Simulation summary

| formula | method | Ta-C bond length to the leaving ligand in the reactant [angstrom] | Wiberg-Mayer bond order to the leaving group (total) | relaxed force constant of the dissociating bond [N/m] | Bader fragment charge of the leaving ligand before dissociation [e] | electronic dissociation energy to unrelaxed fragments [kJ/mol] |
|---|---|---|---|---|---|---|
| gas-phase reaction Ta(iBu)Cl4 → TaCl4 + iBu | PBE0-D3(BJ) | 2.133 | 0.92 | 190 | -0.31 | 328 |